Y4CoPd(001) surface (C2/c), 5.1 Å film | DFT-PBEsol | vacuum work function 2.89 eV
wurtzite ZnS (P63mc) | revM11 | calculated maximum gap around the Fermi energy 8.683 eV | calculated energy gap between occupied and unoccupied states 8.683 eV [expt.: band gap 3.91 eV (2H, 2 K, gap at Gamma)]
Ba5Nb4O15 (P-3m1), Sn substituting for Nb (6-fold site), 1 in 4 | N12 | M_tot per cell 0.999 μB | largest on-site spin moment 0.174 μB
Ag2Cu2TeO6(010) surface (C2/m), 8.8 Å film | DFT-HSE06 (remark: not the ground state) | largest on-site spin moment 0.738 μB